According to PBEsol on HSE06 geometries, the complex formed by interstitial F and a substitutional Se dopant in elemental silicon (charge 0, spin 1/2, about Cs symmetry, nucleus: Si with 4 Si at 2.36 Å, 4.46 Å from the atom with the most spin, mean of 6 alike) (remark: probably depends on the cell's size; sensitive to the k-mesh) has a net spin on the atom (in its Voronoi cell) of 0.003 electrons.
At the HSE06 level, the complex formed by an O interstitial and Si on the Hf site in o-hafnium dioxide (Pca2_1, #29) (charge +1, spin 1/2, about C1 symmetry, nucleus: Hf with 8 O at 2.03 to 2.87 Å, 2.87 Å from the atom with the most spin) (remark: the electron may be partly the host's own) shows a net spin on the atom (in its Voronoi cell) of 0.000 electrons and a net d spin on the atom (in its PAW sphere) of -0.001 electrons.
According to DD-PBE0 on HSE06 geometries, the complex formed by interstitial F and a Si-on-C antisite defect in 4H-carborundum (4H polytype, charge 0, spin 1/2, on the hexagonal site of C, about Cs symmetry, nucleus: Si with 4 C at 1.88 to 1.89 Å, 4.84 Å from the atom with the most spin) (remark: this charge is never the stable one) has a net spin on the atom (in its Voronoi cell) of 0.017 electrons.
According to HSE06, the complex formed by Y on the Hf site and Ti on the Hf site in ordered Hf0.5Zr0.5O2 (Pc, #7) (polar orthorhombic phase, Hf and Zr in alternate (001) planes, charge 0, spin 1/2, about C1 symmetry, nucleus: Zr with 7 O at 2.03 to 2.29 Å, 2.27 Å from the atom with the most spin) (remark: a lower, rearranged state exists) has a net spin on the atom (in its Voronoi cell) of -0.005 electrons, a net s spin on the atom (in its PAW sphere) of -0.001 electrons and a net d spin on the atom (in its PAW sphere) of -0.004 electrons.
According to r2SCAN on HSE06 geometries, the complex formed by Sc on the Zr site and C on the O site in m-zirconium oxide (charge 0, spin 1/2, on the O site with 3 Zr at a mean 2.09 Å, about C1 symmetry, nucleus: C with 1 O at 1.41 Å, 3 Zr at 2.22 to 2.81 Å and 1 Sc at 2.30 Å, part of the defect and with the most spin) (remark: this charge is never the stable one) has a net spin on the atom (in its Voronoi cell) of 0.631 electrons.
According to r2SCAN on HSE06 geometries, B on N's site next to Be on B's site in h-BN (P63/mmc) (at the measured lattice, charge 0, spin 1/2, about Cs symmetry, nucleus: N with 3 B at 1.45 to 1.47 Å, 2.51 Å from the atom with the most spin, mean of 2 alike) has a net spin on the atom (in its Voronoi cell) of 0.017 electrons.
At the PBEsol on HSE06 geometries level, Mn on the Si site in zinc-blende Si0.5Ge0.5 (an ordered alloy, charge -2, spin 5/2, about Td symmetry, nucleus: Ge with 3 Si at 2.37 Å and 1 Mn at 2.46 Å, 2.46 Å from the atom with the most spin, mean of 4 alike) shows a net spin on the atom (in its Voronoi cell) of 0.046 electrons.
At the r2SCAN on HSE06 geometries level, Ge on the La site in hexagonal lanthanum(III) oxide (P-3m1, #164) (charge -2, spin 1/2, about C1 symmetry, nucleus: La with 7 O at 2.33 to 3.15 Å, 3.71 Å from the atom with the most spin) (remark: this charge is never the stable one) shows a net spin on the atom (in its Voronoi cell) of 0.037 electrons.
At the PBEsol on HSE06 geometries level, the complex formed by a vacancy on the Hf sublattice and Ti on the Hf site in zircon-type hafnium orthosilicate (charge -1, spin 1/2, about C1 symmetry, nucleus: Si with 4 O at 1.61 to 1.69 Å, 1.69 Å from the atom with the most spin) (remark: this charge is never the stable one) shows a net spin on the atom (in its Voronoi cell) of -0.004 electrons.
According to DD-PBE0 on HSE06 geometries, Cr on the Ga site in gallium(III) phosphide (charge 0, spin 3/2, about C3v symmetry, nucleus: Ga with 4 P at 2.35 to 2.36 Å, 3.96 Å from the atom with the most spin, mean of 3 alike) has a net spin on the atom (in its Voronoi cell) of 0.022 electrons.
According to PBEsol on HSE06 geometries, the complex formed by S on the O site and C on the O site in α-quartz silicon dioxide (P3_221, #154) (charge +1, spin 1/2, about C1 symmetry, nucleus: Si with 3 O at 1.60 to 1.64 Å and 1 C at 1.86 Å, 1.86 Å from the atom with the most spin) has a net spin on the atom (in its Voronoi cell) of 0.017 electrons.
At the HSE06 level, the complex formed by a vacancy on the Ga sublattice and Se on the As site in gallium(III) arsenide (charge -1, spin 1/2, about Cs symmetry, nucleus: As with 4 Ga at 2.45 to 2.47 Å, 4.16 Å from the atom with the most spin, mean of 2 alike) (remark: probably depends on the cell's size) shows a net spin on the atom (in its Voronoi cell) of 0.022 electrons and a net p spin on the atom (in its PAW sphere) of 0.013 electrons.